Simulation summary

[r2SCAN+rVV10] 4H-SiC(000-1) with one H per top C atom, after an uptake of 3.1 HF nm⁻², surface unit cell of 0.98 nm² (remark: a rebuilt layer, which a real surface needn't reach; on the hexagonally stacked one of this polytype's two terraces): mean QTAIM (Bader) atomic charge of added F bonded to 1 Si = -0.87 e, average F–Si distance for added F with 1 bonded Si neighbours = 1.584 angstrom
[r2SCAN with semicore states] amorphous Ga-Zn oxide (Ga:Zn = 1:1), O atom (bonded to 1 Ga and 2 Zn at 1.81 to 2.03 Å), defect-free, quenched sample 3 (remark: such values missed their lab check; a learned potential made the glass): NQCC C_Q for ¹⁷O = 4.44 MHz
[r2SCAN+rVV10 with HSE06 band edges] zinc-blende cadmium(II) telluride (space group #216), As substituting for Cd (As_Cd) (remark: a further charge may be stable): maximum stable charge state = 1 e, lower end of the stable charge-state range = 0.00 e
[HISS] diamond-cubic germanium, O–N defect pair (O_i–N_Ge), total magnetic moment 0 μB for q = +1 and 1 μB for q = 0 (remark: such values missed their lab check): structural relaxation energy of the q = +1 state from the atomic positions of the q = 0 state = 0.39 eV, structural relaxation energy of the q = 0 state from the atomic positions of the q = +1 state = 0.43 eV
[HISS] Si vacancy near the interface of HfO2/SiO2 on Si0.75Ge0.25(001) strained in-plane to Si, IF 1, upper (001) Si0.75Ge0.25 face against SiO2, depth 7.3 Å in Si0.75Ge0.25, NN: 2 Ge, 2 Si (remark: one site in one model; shallow levels aren't counted; a nearby site is lower; a lower state of another sort isn't counted): thermodynamically stable charge state at E_F = E_CBM in Si0.75Ge0.25 = -2 e
[rev-vdW-DF2] bilayer of WSiGeN4 (N-Ge-N-W-N-Si-N from the bottom) on MoSi2N4 in AbBcBbA AcCbCcA stacking, stacking written from the bottom layer up, anion sites capitalized, lattice mismatch fully accommodated by strain (remark: not checked against measurements): ΔE relative to AbBcBbA BaAcAaB stacking = 72.00 meV per unit cell, d_int (distance between the layers' facing atomic planes) = 3.424 angstrom, electrostatic potential difference (vacuum above minus vacuum below) = 541.3 mV
[r2SCAN+rVV10] initially bare InP(110), after adsorbing 10.9 I per nm², 1.47 nm² cell (remark: a rebuilt layer, which a real surface needn't reach): mean QTAIM (Bader) atomic charge of added I bonded to 2 In = -0.42 e, average I–In distance for added I with 2 bonded In neighbours = 2.958 angstrom
[DD-r2SCAN] MgO (space group Fm-3m), Tc on Mg's site, net spin 2 μB at charge +1 and 1 μB at charge 0 (remark: such values missed their lab check): emission FWHM at 0 K for hole capture in charge state 0 = 0.75 eV
[rev-vdW-DF2//r2SCAN+rVV10] Ta(NtBu)(NEt2)3 adsorbed on a free monolayer of h-BN, undissociated, 0.74 molecules/nm² (remark: not checked against measurements): adsorption energy, negative when adsorption is favourable = -0.93 eV
[r2SCAN+rVV10//rev-vdW-DF2] the reaction Sc(Me-amd)3* → Sc(CH3NC(CH3)NCH2)(Me-amd)2* + H* on Al/Sc-terminated Al3Sc(111) precovered with 10.3 Sc per nm², 2.03 nm² cell, Me-amd: N,N'-dimethylacetamidinate (remark: the same calculation in rev-vdW-DF2 missed its lab check on clean surfaces' barriers; the barrier may be too high, as the path starts above the reactants' lowest state; the surface itself rearranges): transition-state energy relative to the gas-phase reactant = -6.63 eV
[ωB97X-D3(BJ)] the transition state of the gas-phase protolysis SiBr2(OH)2 + H2O → SiBr(OH)3 + HBr, singlet path: abs(ν_imag) = 170 cm⁻¹, Hirshfeld partial charge summed over the first reactant's atoms = -0.25 e
[RPBE//rev-vdW-DF2] (CH3)2NNH2* → CH3N(CH2)NH2* + H* on Ru(0001) already carrying 5.9 × 10¹⁴ Cl adatoms/cm², 1.02 nm² surface supercell (remark: any barrier to entering the layer is left out): transition-state energy relative to the gas-phase reactant = 0.72 eV